A neutral Mg-on-Si antisite in Mg2Pt3Si [R-3m] (24-atom cell, from the pure elements) was studied in PET-OMat-S (machine-learned potential), where its formation energy equals 0.53 eV.

AgS₂Ta (101̄0) [P6₃/mmc, #194] (11.4 Å thick film) was studied in r²SCAN, where its surface energy equals 1.06 J/m2.

GaInP₂ [P4/mmm, #123] was studied in RPA@r²SCAN, where its energy of mixing from InP and GaP in the Fm-3m structure equals 57.83 meV/atom.

Within PBEsol, the (010) surface of Cd2HgTe3 [Cc] (13.8 Å film) is found to have a surface energy of 0.22 J/m2.

Within N12-SX, HgSe₂Zn (110) [I4̄2d, #122] (8.3 Å thick film) is found to have a calculated band gap of 1.94 eV.

Within PBEsol, Co₅Pd (110) [P4/mmm, #123] (7.2 Å thick film) is found to have a work function of 4.81 eV.

Within PBEsol, Ge₇S₂Se₄SnTe₂ [I4mm, #107] is found to have a density of 5.692 g/cm³, a mean distance to the nearest neighbour of 2.632 Å, a lattice constant a of 5.668 Å, a lattice constant c of 22.93 Å, a mean distance from Sn to its 5 nearest neighbours of 2.835 Å and a mean distance from Ge to its 5 nearest neighbours of 2.798 Å.

Within HSE03+SOC, a sheet of SnPt3S8 is found to have an electron affinity of 4.49 eV.

Within optB88-vdW, selenium-site phosphorus (site 2 of 4) in Hf₂S₂Se₄Sn [P3m1, #156] (1 out of 16) (remark: doubtful) is found to have a net spin moment of the cell of 0.011 μB and a largest spin moment on one atom of 0.001 μB.

Within rVV10, a sheet of Hf₂S₁₀Sn₂Zr [Cm, #8] (number of layers: 1) is found to have an ionization potential of 6.73 eV.

A sheet of HfSe₄Te [C2/m, #12] (3L) was studied in LDA, where its hole mass (harmonic mean over directions) equals 0.175 m_e.

Within PBEsol, a neutral aluminum vacancy in AlGaInP₃ [Cc, #9] (36-atom cell, chemical potentials of the pure elements) (remark: doubtful) is found to have a formation energy of 4.69 eV.

Within r²SCAN, a neutral interstitial hydrogen atom in Co₃Si₂Zr [C2/m, #12] (36 atoms per supercell) is found to have a largest shift of a host atom of 0.070 Å.

Within HSE06+D3(BJ), selenium-site tellurium (site 1 of 3) in PtS₃Se₃Sn₂ [P3m1, #156] (1 out of 12) is found to have a calculated widest gap near the Fermi level of 0.626 eV and a calculated gap between filled and empty levels of 0.626 eV.

A neutral sulfur-on-tellurium antisite (site 1 of 5) in STe₅Zn₆ [Pm, #6] (24-atom cell, chemical potentials of the pure elements) was studied in HSE06 (remark: doubtful: it includes the strain energy of another functional's geometry), where its formation energy equals -0.43 eV.

Within HSE06, molybdenum-site tantalum in AlMoPd₆ [P4/mmm, #123] (1 out of 4) is found to have a density of states within about 0.4 eV of the Fermi level of 0.251 states/eV per atom, a spin polarisation near the Fermi level of 41.21 %, a net spin moment of the cell of 5.071 μB and a largest spin moment on one atom of 1.604 μB.

Within HSE06, a neutral Sc-on-Ti antisite in ScTiN [Pnma] (24-atom cell, from the pure elements) (remark: doubtful: it includes the strain energy of another functional's geometry) is found to have a formation energy of 0.04 eV.

Aluminum-site tin (6-fold site) in a sheet of Al₂S₃ (1 out of 8) was studied in PBEsol, where its calculated widest gap near the Fermi level equals 1.317 eV and its calculated gap between filled and empty levels equals 0.000 eV.

S substituting for Ga in Ga2Te5 [I4/m] (1 in 8) was studied in r²SCAN, where its net spin moment of the cell equals 0.999 μB and its largest spin moment on one atom equals 0.177 μB.

Within PBEsol+DMFT, Cu₂Ir₂O₅S [Cm, #8] is found to have a largest lasting moment of a d shell in the paramagnet of 0.007 μB, a largest instantaneous moment of a d shell of 0.308 μB and a mass enhancement of the quasiparticles of 1.001.

Strontium-site bismuth in rock-salt OSr (1 out of 16) was studied in WC (remark: doubtful: the moment doesn't fit the electron count, so bands are partly filled on this k-mesh), where its net spin moment of the cell equals 0.775 μB and its largest spin moment on one atom equals 0.054 μB.

Tin-site aluminum in Cd₂HfO₆Sn [R3, #146] (1 out of 4) was studied in PET-OMat-S+D3(BJ) (machine-learned potential), where its substitution energy equals -1.68 eV.

Within PBEsol, CrMnSiV (110) [F4̄3m, #216] (6.0 Å thick film) (remark: doubtful) is found to have a work function of 4.72 eV.

Within HSE06, Ag₂GeS₄Zn (110) [Pmn2₁, #31] (10.2 Å thick film) is found to have a surface energy of 0.19 J/m2.

Tin-site platinum in 4H-S₂Sn [P6₃mc, #186] (1 out of 8) was studied in r²SCAN+rVV10 (remark: doubtful), where its lattice constant c equals 11.82 Å.

Within HSE06, CuFeHf₂ (110) [Fm3̄m, #225] (4.5 Å thick film) (remark: doubtful: it includes the strain energy of another functional's geometry) is found to have a surface energy of 1.87 J/m2.

Cadmium-site rhenium in chalcopyrite CdP₂Sn (1 out of 10) was studied in PBEsol (remark: doubtful: the moment doesn't fit the electron count, so bands are partly filled on this k-mesh), where its net spin moment of the cell equals 0.662 μB and its largest spin moment on one atom equals 0.143 μB.

AsIn₄P₃ [P3m1, #156] was studied in PET-MAD-S 1.6 (machine-learned potential), where its volume equals 26.4 Å³/atom.

As₂GaIn₃PSb [C2, #5] was studied in HSE06 (remark: doubtful: it includes the strain energy of another functional's geometry), where its energy of mixing from In3GaAs2Sb2 and In3GaAs2P2 in the Pmm2 structure equals 7.057 meV/atom.

Within EAM (force field), Al₄Cu [R3̄m, #166] is found to have an elastic constant C44 of 40.70 GPa, a Poisson's ratio (Hill average) of 0.333, a longitudinal speed of sound in a polycrystal of 6.530 km/s, a transverse speed of sound in a polycrystal of 3.270 km/s and an elastic Debye temperature of 445.0 K.

Within r²SCAN, actinium-site zirconium in AcO₃Sc [Imma, #74] (1 out of 8) (remark: doubtful: differences from other cells or methods may come from unequal k-meshes, smearings or other settings) is found to have a largest spin moment on one atom of 0.466 μB.

Neutral interstitial indium in Al₅InP₆ [C222, #21] (24-atom cell, chemical potentials of the pure elements) was studied in PBEsol, where its formation energy equals 3.75 eV.